{"formula": "Sb2SSeTe", "case": "sheet, +1.5% biaxial strain in its plane", "xc": "HSE06@PBE", "remark": "doubtful", "conduction band minimum below the vacuum level [eV]": 4.19}
{"formula": "AgBiCl4", "case": "freestanding sheet", "xc": "HSE06@PBE", "conduction band minimum below the vacuum level [eV]": 4.23}